Simulation summary

CaZnAsN (P4/nmm, tetragonal) was studied in PET-OMat-S (machine-learned potential), where its formation enthalpy equals -0.39 eV per atom.
Hf2MoC3 (P-3m1, trigonal) was studied in DFT (PBEsol), where its formation enthalpy equals -0.68 eV per atom.